First-principles data

* gas-phase oxidative addition Ru(cod)(CO)2 + HCl → RuH(cod)Cl(CO)2, cod: 1,5-cyclooctadiene: PBE0-D3(BJ)//ωB97X-D3(BJ) (remark: the same calculation in ωB97M-V missed its lab check on transition metals' reaction enthalpies) reaction enthalpy at 298 K -129.7 kJ/mol
* the gas-phase ligand exchange Mo((CH3)3CN)2(N(CH3)2)2 + SiH(CH3)3 → MoH((CH3)3CN)2(N(CH3)2) + Si(CH3)3(N(CH3)2): PW6B95-D3(BJ)//ωB97X-D3(BJ) (remark: not checked against measurements) reaction enthalpy at 298 K 2.5 kJ/mol
* gas-phase abstraction Rh(MeCp)(chd) + OH → Rh(cyclo[C(CH2)CHCHCHCH])(chd) + H2O, chd: 1,3-cyclohexadiene: PBE0-D3(BJ)//ωB97X-D3(BJ) (remark: the same calculation in ωB97M-V missed its lab check on transition metals' reaction enthalpies) reaction enthalpy at 298 K -110.5 kJ/mol
* the gas-phase protolysis Ti(CH3O)Cl3 + CH3OH → Ti(CH3O)2Cl2 + HCl: CCSD(T)//ωB97X-D3(BJ) (remark: the same calculation in ωB97M-V missed its lab check on transition metals' reaction enthalpies) reaction enthalpy at 298 K -2.1 kJ/mol
* vapor-phase ligand metathesis of WBr₅ with TiCl₄ giving WBr₄Cl and TiBrCl₃: r²SCAN-D4//ωB97X-D3(BJ) (remark: not checked against measurements; strong spin-orbit coupling is left out) reaction enthalpy at 298 K -1.3 kJ/mol
* gas-phase reaction of the precursor Rh(hfac)(CO)₂ with the co-reactant SiH₂Cl₂, giving Rh(SiH₂Cl)(hfac)Cl(CO)₂ by oxidative addition, hfac: hexafluoroacetylacetonate: PW6B95-D3(BJ)//ωB97X-D3(BJ) (remark: the same calculation in ωB97M-V missed its lab check on transition metals' reaction enthalpies; a species has a lower, rearranged form) reaction enthalpy at 298 K 53.1 kJ/mol
* gas-phase reaction Hf(CH3)2Cp2 + SiCl(OSiH3)3 → Hf(CH3)2CpCl + Si(OSiH3)3(cyclo[CHCHCHCHCH]), second reactant: a molecular model of a chloride; surface modeled: silica: r²SCAN-D4//ωB97X-D3(BJ) (remark: not checked against measurements) reaction enthalpy at 298 K 47.1 kJ/mol
* CoCl₂ + CH₃OH → CoH(CH₃O)Cl₂ (gas phase, oxidative addition): r²SCAN-D4//ωB97X-D3(BJ) (remark: the same calculation in ωB97M-V missed its lab check on transition metals' reaction enthalpies; a species has a lower, rearranged form; a species is a high-lying doublet, not what would really form) reaction enthalpy at 298 K 108.8 kJ/mol
* reaction CoCl₂(g) + SiH₂Cl₂(g) → Co(SiHCl₂)Cl(g) + HCl(g): ωB97M-V//ωB97X-D3(BJ) (remark: not checked against measurements; a ground state's spin is unsure; an atom bridges the metal and another atom in the product) reaction enthalpy at 298 K 142.2 kJ/mol, Gibbs energy of reaction at 100 °C and 1 bar 137.4 kJ/mol, Gibbs energy of reaction at 200 °C and 1 bar 136.2 kJ/mol, Gibbs energy of reaction at 300 °C and 1 bar 134.9 kJ/mol, Gibbs energy of reaction at 400 °C and 1 bar 133.5 kJ/mol
* the gas-phase ligand exchange RhCl(CO)2 + In(CH3)3 → Rh(CH3)(CO)2 + In(CH3)2Cl: r²SCAN-D4//ωB97X-D3(BJ) (remark: not checked against measurements) reaction enthalpy at 298 K -25.9 kJ/mol
* gas-phase metathesis (MeCp)PtMe₃ + SiCl₄ → (MeCp)PtMe₂Cl + SiCl₃CH₃: ωB97M-V//ωB97X-D3(BJ) (remark: not checked against measurements) reaction enthalpy at 298 K -4.9 kJ/mol, Gibbs energy of reaction at 100 °C and 1 bar -9.2 kJ/mol, Gibbs energy of reaction at 200 °C and 1 bar -10.8 kJ/mol, Gibbs energy of reaction at 300 °C and 1 bar -12.5 kJ/mol, Gibbs energy of reaction at 400 °C and 1 bar -14.3 kJ/mol
* gas-phase proton-transfer reaction TiCl₄ + PH₃ → Ti(PH₂)Cl₃ + HCl: PW6B95-D3(BJ)//ωB97X-D3(BJ) (remark: the same calculation in ωB97M-V missed its lab check on transition metals' reaction enthalpies) reaction enthalpy at 298 K 114.5 kJ/mol
* gas-phase ligand exchange Nb((CH3)3CN)(N(CH3)2)3 + SiH2I2 → Nb((CH3)3CN)(N(CH3)2)2I + SiH2IN(CH3)2: r²SCAN-D4//ωB97X-D3(BJ) (remark: not checked against measurements) reaction enthalpy at 298 K -94.0 kJ/mol
* vapor-phase ligand metathesis of Rh(CH₃)Cl₂ with Al(CH₃)₃ giving Rh(CH₃)₂Cl and Al(CH₃)₂Cl: CCSD(T)//ωB97X-D3(BJ) (remark: not checked against measurements; a large T1 diagnostic) reaction enthalpy at 298 K -115.4 kJ/mol
* the gas-phase protolysis ReCl5 + H2O2 → Re(OOH)Cl4 + HCl: r²SCAN-D4//ωB97X-D3(BJ) (remark: the same calculation in ωB97M-V missed its lab check on transition metals' reaction enthalpies; strong spin-orbit coupling is left out) reaction enthalpy at 298 K -37.5 kJ/mol
* gas-phase protolysis of Ir(cod)Cp by HCOOH to Ir(HCOO)(cod) + C5H6, cod: 1,5-cyclooctadiene: PBE0-D3(BJ)//ωB97X-D3(BJ) (remark: the same calculation in ωB97M-V missed its lab check on transition metals' reaction enthalpies) reaction enthalpy at 298 K 93.3 kJ/mol
* the gas-phase abstraction Ti(CH3)Cl3 + H → Ti(CH2)Cl3 + H2: CCSD(T)//ωB97X-D3(BJ) (remark: the same calculation in ωB97M-V missed its lab check on transition metals' reaction enthalpies) reaction enthalpy at 298 K -19.6 kJ/mol
* abstraction B(CH₃)₃(g) + CF₃(g) → B(CH₂)(CH₃)₂(g) + CHF₃(g): ωB97M-V//ωB97X-D3(BJ) reaction enthalpy at 298 K -44.4 kJ/mol, Gibbs energy of reaction at 100 °C and 1 bar -45.9 kJ/mol, Gibbs energy of reaction at 200 °C and 1 bar -46.8 kJ/mol, Gibbs energy of reaction at 300 °C and 1 bar -47.8 kJ/mol, Gibbs energy of reaction at 400 °C and 1 bar -48.9 kJ/mol
* gas-phase proton-transfer reaction TiBr₄ + CH₃CH₂OH → Ti(CH₃CH₂O)Br₃ + HBr: PW6B95-D3(BJ)//ωB97X-D3(BJ) (remark: the same calculation in ωB97M-V missed its lab check on transition metals' reaction enthalpies) reaction enthalpy at 298 K -19.7 kJ/mol
* gas-phase protolysis Si(CH3)(N(CH3)2)(OCH3)2 + CH3OH → Si(N(CH3)2)(OCH3)3 + CH4: ωB97M-V//ωB97X-D3(BJ) reaction enthalpy at 298 K -116.3 kJ/mol, Gibbs energy of reaction at 100 °C and 1 bar -104.7 kJ/mol, Gibbs energy of reaction at 200 °C and 1 bar -101.1 kJ/mol, Gibbs energy of reaction at 300 °C and 1 bar -97.3 kJ/mol, Gibbs energy of reaction at 400 °C and 1 bar -93.4 kJ/mol
* vapor-phase ligand metathesis of IrCl(CO)₃ with SiH(CH₃)₃ giving IrH(CO)₃ and SiCl(CH₃)₃: r²SCAN-D4//ωB97X-D3(BJ) (remark: not checked against measurements) reaction enthalpy at 298 K -47.4 kJ/mol
* the gas-phase protolysis Ga(CH3)(OH)2 + H2O → Ga(OH)3 + CH4: PBE0-D3(BJ)//ωB97X-D3(BJ) reaction enthalpy at 298 K -52.8 kJ/mol
* gas-phase ligand exchange Cu(P(CH3)3)(acac) + SiH3N(CH3)2 → Cu(N(CH3)2)(P(CH3)3) + SiH3OC(CH3)(CHC(CH3)(O)), acac: acetylacetonate: PW6B95-D3(BJ)//ωB97X-D3(BJ) (remark: not checked against measurements) reaction enthalpy at 298 K 118.2 kJ/mol
* vapor-phase ligand metathesis of TiBr₄ with In(CH₃)₃ giving Ti(CH₃)Br₃ and In(CH₃)₂Br: CCSD(T)//ωB97X-D3(BJ) (remark: not checked against measurements) reaction enthalpy at 298 K -14.0 kJ/mol
* vapor-phase ligand metathesis of Ti(C₂H₅)Cl₃ with Zn(C₂H₅)₂ giving Ti(C₂H₅)₂Cl₂ and Zn(C₂H₅)Cl: PW6B95-D3(BJ)//ωB97X-D3(BJ) (remark: not checked against measurements) reaction enthalpy at 298 K 8.2 kJ/mol
* the gas-phase protolysis SnCl4 + CH3CH(CH3)OH → Sn(CH3CH(CH3)O)Cl3 + HCl: PBE0-D3(BJ)//ωB97X-D3(BJ) reaction enthalpy at 298 K 49.2 kJ/mol
* gas-phase ligand exchange CrO₂Cl₂ + HN(CH₃)₂ → CrO₂(N(CH₃)₂)Cl + HCl: ωB97M-V//ωB97X-D3(BJ) (remark: this method missed its lab check on transition metals' reaction enthalpies) reaction enthalpy at 298 K -26.6 kJ/mol, Gibbs energy of reaction at 100 °C and 1 bar -19.6 kJ/mol, Gibbs energy of reaction at 200 °C and 1 bar -17.4 kJ/mol, Gibbs energy of reaction at 300 °C and 1 bar -15.3 kJ/mol, Gibbs energy of reaction at 400 °C and 1 bar -13.3 kJ/mol
* gas-phase abstraction Pt(MeCp)(CH3)3 + O → Pt(cyclo[C(CH2)CHCHCHCH])(CH3)3 + OH: PBE0-D3(BJ)//ωB97X-D3(BJ) (remark: the same calculation in ωB97M-V missed its lab check on transition metals' reaction enthalpies) reaction enthalpy at 298 K -52.8 kJ/mol
* reaction CrO₂Cl₂(g) + SiHCl₃(g) → CrO₂(SiCl₃)Cl(g) + HCl(g): PBE0-D3(BJ)//ωB97X-D3(BJ) (remark: not checked against measurements; a species has a lower, rearranged form) reaction enthalpy at 298 K 44.9 kJ/mol
* gas-phase proton-transfer reaction MoO₂(OH)Cl + H₂O → MoO₂(OH)₂ + HCl: PBE0-D3(BJ)//ωB97X-D3(BJ) (remark: the same calculation in ωB97M-V missed its lab check on transition metals' reaction enthalpies) reaction enthalpy at 298 K 27.6 kJ/mol
* vapor-phase ligand metathesis of InH₂Cl with BH₃ giving InH₃ and BH₂Cl: ωB97M-V//ωB97X-D3(BJ) (remark: not checked against measurements) reaction enthalpy at 298 K 24.2 kJ/mol, Gibbs energy of reaction at 100 °C and 1 bar 24.5 kJ/mol, Gibbs energy of reaction at 200 °C and 1 bar 24.7 kJ/mol, Gibbs energy of reaction at 300 °C and 1 bar 24.9 kJ/mol, Gibbs energy of reaction at 400 °C and 1 bar 25.1 kJ/mol
* the gas-phase ligand exchange HfH3Cl + SiH4 → HfH4 + SiH3Cl: ωB97M-V//ωB97X-D3(BJ) (remark: not checked against measurements) reaction enthalpy at 298 K 135.6 kJ/mol, Gibbs energy of reaction at 100 °C and 1 bar 136.1 kJ/mol, Gibbs energy of reaction at 200 °C and 1 bar 136.2 kJ/mol, Gibbs energy of reaction at 300 °C and 1 bar 136.3 kJ/mol, Gibbs energy of reaction at 400 °C and 1 bar 136.4 kJ/mol